Computed values

Crystal  Symmetry  System  Theory  Remark  Computed band gap [eV]  experimental value
ordered Ge0.5Si0.5O2  Cmmm, no. 65  under +3% shear between [001] and [100]  PBEsol0  -  5.94  -
cadmium silicon phosphide chalcopyrite  -  biaxially strained by +2% in the (100) plane  r2SCAN0  -  2.94  unstrained CdSiP2 (chalcopyrite, I-42d): band gap = 2.2 eV (0 K)
Ti2VSiC4  P3m1, no. 156  -1.5% [11-20] uniaxial strain  GGA-PBEsol  -  0.00  -
stannite Cu2ZnSiTe4  I-42m  -1.2% biaxial strain in the (100) plane  HSE  -  1.07  unstrained Cu2ZnSiTe4 (stannite, I-42m): band gap = 1.47 eV (300 K, direct)
Rb2K2BeAsP  R3m  -3% uniaxial strain along [11-20], other dimensions held  HSE  -  1.54  -
CaMg2BN3  P6_3/mmc, no. 194  biaxially strained by -1% in the (0001) plane  r²SCAN  doubtful: the gap is so narrow that the bands may be crossed or inverted  0.11  -
BaLiN (barium lithium nitride)  I4mm, no. 107  -  r²SCAN  -  1.18  -
HfTe2  P63mc  at 4.5 GPa  HSE06+D3(BJ)  -  0.00  -
CdMoF6 (cadmium molybdenum fluoride)  R-3, no. 148  -  GW (G0W0@HSE06)  -  4.39  -
Ga5N2PAs2  Cm  -  TASK  -  0.88  -
InNi2Si2  I4/mmm  on the lattice of MgNi2Si2  HSE  -  0.00  -
Sr4O2SBr2  C2/m, no. 12  -  evGW0@r2SCAN  -  4.06  -
SrMgCu2As2 (strontium magnesium copper arsenide)  P-3m1, no. 164  -  optB86b-vdW+U  -  0.00  -
Ba3Sc2O7  I4/mmm  -  r2SCAN+rVV10  -  0.00  -
Hf2ZrNbN4  P3m1  -  HSE  -  0.00  -
Ru2Pt  P-62m  -  r²SCAN  -  0.00  -
Cu2ZnSiS4  Pmn21  at 10 GPa  r²SCAN  -  2.21  Cu2ZnSiS4 (orthorhombic, wurtzite-derived, Pmn21) at ambient pressure: band gap = 3.04 eV
In5AsSb4  I-4m2  on the lattice of Ga5AsSb4  r2SCAN0  -  1.82  -
Sr2CaSe3  P-3m1  -  SCAN  -  2.57  -
AuPdIn2  Pm  -  GGA-PBEsol  doubtful: it relaxed to a cell whose proportions differ from the given one's by over 8%  0.00  -
Zn2SnSiO6  R3  -  r2SCAN+rVV10  -  2.90  -
HgCs2IBr3  Immm, no. 71  -  mBEEF  -  0.56  -
intermetallic AgCuAl  I4mm, no. 107  -  HSE  -  0.00  -
intermetallic CoIr2  P-3m1, no. 164  -  HSE  -  0.00  -